Calculated properties

- OH-terminated amorphous SiO2 (4.1 OH/nm²), reaction O-H* + SiPh(OMe)3 → O-Si(OMe)3* + C6H6 (first ligand exchange), surface supercell of 1.45 nm²: ωB97M-V//r2SCAN+rVV10 (remark: not checked against measurements; one patch of a glass that a learned potential made) ΔE_ads before reaction (negative if bound) -1.53 eV, ΔE_rxn from the separated reactants to the separated products -2.02 eV, best-site reaction energy including product desorption, from separated reactants to separated products (best of the sites found) -2.09 eV, E(adsorbed products) − E(separated reactants), before desorption -2.30 eV, energy of desorption of the gaseous product 0.29 eV
- the gas-phase ion-pair formation e⁻ + Cu(acac)(C2H4) → Cu(C2H4)⁺ + acac⁻ + e⁻, acac: acetylacetonato: PBE0-D3(BJ)//ωB97X-D3(BJ) (remark: not checked against measurements) thermodynamic threshold energy at 0 K 7.91 eV
- MoF6 adsorbed at the hydroxylated (111) facet of bixbyite-structured Y2O3 bearing 3.1 bridging OH groups per nm², intact molecule, surface coverage 0.52 nm^-2: ωB97M-V//r2SCAN+rVV10 (remark: not checked against measurements; a bond of the surface opens) energy of adsorption, negative when adsorption is favorable -4.12 eV
- (Nd, F)-codoped TiO2 in the α-PbO2 structure (1 Nd_Ti + 1 F_O in 8 f.u.), lowest-energy configuration found, zero stress, space group P1: r2SCAN+rVV10 (remark: not checked against measurements; the α-PbO2-type cell is partly reconstructed; the α-PbO2-type cell's phonons weren't tested) average distance from Ti to its bonded neighbors 1.948 Å, Ti effective coordination number 5.6, average distance from Nd to its bonded neighbors 2.389 Å, Nd effective coordination number 7.2
- m-ZrO2(-111) hydroxylated with 4.5 bridging OH nm⁻², HfCl4 adsorbed on a full inhibitor layer of butylphosphonic acid (bound by BuPO3H2 + OH* → PC4H10O3* + H2O; 4.5 per nm²), supercell area of 1.33 nm²: optB88-vdW//r2SCAN+rVV10 (remark: not checked against measurements; includes a rearrangement of the surface; the reference layer relaxed to a lower form) molecular adsorption energy (negative if bound) -1.28 eV
- Si(110) with H termination away from the reaction site, reaction GeH3C4H9(g) → GeH2C4H9* + H* (dissociative adsorption) at two bonded surface atoms (bare Si and bare Si), surface supercell of 1.25 nm²: r2SCAN+rVV10 ZPE(TS) − ZPE(adsorbed state) -0.10 eV, ZPE(TS) − ZPE(separated reactants) -0.11 eV, zero-point energy correction to the adsorption energy before reaction 0.00 eV
- gas-phase reaction BHCl2 → BCl + HCl: ωB97M(2)//PBE0-D3(BJ) (remark: not checked against measurements) Δ_rH(298 K) 348.6 kJ/mol
- wurtzite AlN, (B_Al–V_Al) defect complex, charge -2, spin 1/2, about C1 symmetry, nucleus: Al with 4 N at 1.88 to 1.90 Å, 4.65 Å from the atom with the most spin: DD-PBE0 on HSE06 geometries (remark: the isotropic part lacks core polarization) isotropic ²⁷Al HFCC 4.25 MHz, axial part b of the aluminum-27 hyperfine interaction (A∥ = A_iso + 2b) 0.78 MHz
- β-Si3N4 [P6_3/m], Au_Si, total magnetization (μB): 0 for q = -1, 1 for q = -2, metastable minimum for q = -1: r2SCAN ΔQ (-1/-2) 2.16 amu^½ Å, largest single-atom relaxation between charge states -1 and -2 0.16 Å
- clean Ir(111), surface Ir atom (bonded to 9 Ir, and to O of the adsorbate; level with the adsorbate-free surface's top heavy atom) beside intact adsorbed iPrOH, 0.98 nm⁻² coverage: RPBE ΔSCF on r2SCAN+rVV10 geometries Ir 4f7/2 core-electron binding energy (CEBE) from E_F on a scale anchored to one measured line 60.63 eV, ΔBE(Ir 4f7/2) vs. the substrate peak -0.18 eV
- gas-phase reaction HfCl3(OEt) → HfCl3(OH) + C2H4: transition-state theory on r2SCAN-D4//PBE0-D3(BJ) (remark: not checked against measurements) log10(k∞/s⁻¹) at 200 °C -13.3, log10(k∞/s⁻¹) at 300 °C -8.6, log10(k∞/s⁻¹) at 400 °C -5.2
- the aqueous cleavage of the Ti-N bond of Ti(OH)3-NH2 (a cluster model of the oxidised surface of a nitride of Ti) by HCl, 3 further explicit waters, etchant at 1 mol/L, its parts already together, a path on which the metal first binds the new group: PBE0-D3(BJ)/SMD//B3LYP-D4 (remark: this method missed its lab check; includes the metal's uptake of water; the metal may hold too few waters) Gibbs free energy of the reactant complex relative to the separated reactants at 25 °C -42.5 kJ/mol, ΔG of TS1 for Ti-Cl bond formation at 25 °C with respect to the separate reactants 59.0 kJ/mol, Gibbs free energy at 25 °C of intermediate Int1 (after the metal binds a new ligand other than water, before bond cleavage) referenced to the infinitely separated reactants 45.7 kJ/mol, Gibbs free energy change from the isolated reactants to the second transition state (involving 2 H transfers) at 25 °C 46.4 kJ/mol, ΔG(IM2) relative to isolated reactants (bond unbroken, new metal-bound group other than H₂O, T = 25 °C) -35.3 kJ/mol, free energy of the third transition state (Ti-N bond breaking) with respect to the isolated reactants at 25 °C -1.4 kJ/mol
- isolated neutral Rh–Te diatomic system, lowest-energy state found, with respect to the isolated atoms: scalar-relativistic CCSD(T) (remark: not checked against measurements) pair potential V(r) at r = 1 Å 264.6 eV, pair potential V(r) at r = 1.1 Å 172.1 eV, pair potential V(r) at r = 1.2 Å 110.4 eV, pair potential V(r) at r = 1.3 Å 69.95 eV, pair potential V(r) at r = 1.4 Å 43.83 eV, pair potential V(r) at r = 1.5 Å 26.82 eV
- the reaction Ru(cymene)(chd)* + O* → Ru(cyclo[CH2CHCHCHCHCH])(cymene)* + OH* on Ru(10-11), chd: 1,3-cyclohexadiene, cymene: p-cymene: RPBE//rev-vdW-DF2 transition-state energy relative to the separately adsorbed reactants 2.13 eV
- amorphous 3:1:1 indium-gallium-zinc oxide, Ga atom (bonded to 4 O; 3.41 Å from the defect) at an O vacancy holding two H (charge +2; as one H on metal and a hydroxyl; the missing O was bonded to 1 In and 3 Zn; nearest metals In at 2.0 Å, Zn at 2.1 Å, Zn at 2.3 Å, Zn at 2.8 Å and Zn at 3.1 Å): LAK on r2SCAN geometries (remark: such values missed their lab check; a learned potential made the glass) C_Q (e²qQ/h) of ⁷¹Ga -21.0 MHz
- 5-layer stack of WS2 in AbA CaC BcB AbA BaB stacking, stacking written from the bottom layer up, anion sites capitalized: LDA (remark: not checked against measurements) out-of-plane distance between the interfacial atomic planes of layers 1 and 2 from the bottom 2.937 Å, out-of-plane distance between the interfacial atomic planes of layers 2 and 3 from the bottom 2.940 Å, out-of-plane distance between the interfacial atomic planes of layers 3 and 4 from the bottom 2.942 Å, out-of-plane distance between the interfacial atomic planes of layers 4 and 5 from the bottom 2.949 Å